Calculated properties

[HSE06 hybrid DFT] K2NaLuF6 (Fm-3m): calculated energy gap = 8.4 eV
[HSE06 hybrid DFT] AgCuSb2Se4 (C2): calculated energy gap = 0.3 eV
[r2SCAN meta-GGA] Pd3Pt4Ag2 (P3m1): calculated energy gap = 0.0 eV
[HSE06 hybrid DFT] C12H16N3O2 (C2/c): calculated energy gap = 2.6 eV
[HSE06 hybrid DFT] LaAcPa2O8 (I-4m2): calculated energy gap = 4.3 eV
[r2SCAN meta-GGA] YZnIn (Imm2): calculated energy gap = 0.0 eV
[HSE06 hybrid DFT] Rb3AuS2 (R-3c): calculated energy gap = 3.3 eV
[HSE06 hybrid DFT] C16H13N3O3 (R3): calculated energy gap = 3.8 eV
[HSE06 hybrid DFT] NaCuZrTeSe2 (Cmcm): calculated energy gap = 0.3 eV
[r2SCAN+rVV10] C15H13ClN4O4 (P-1): calculated energy gap = 3.0 eV
[r2SCAN+rVV10] CsBa2US5 (Immm): calculated energy gap = 1.3 eV
[HSE06 hybrid DFT] Rb2SnO3 (Cmcm): calculated energy gap = 3.9 eV